We ran r2SCAN + Landauer transport on the Ru-doped Σ5 (001) twist grain boundary of fcc Rh (replacing Rh, 1.38 solute atoms per nm²) (remark: this method missed its lab check on pure metals' clean boundaries; may not be converged) and found that its excess specific resistance relative to the clean boundary is 0.016 fΩ m², its area-specific resistance is 0.414 fΩ m², its average probability of electron reflection is 49.6 % and its area-normalised Landauer conductance, G/A is 1.199 ×10¹⁵ S/m².